- Mg2CdZn2Se5 (#119): HSE06 atomic volume 25.5 Å³ per atom
- Mo2Ru3 (#156), under 12 GPa pressure: r2SCAN relative volume change -3.630 %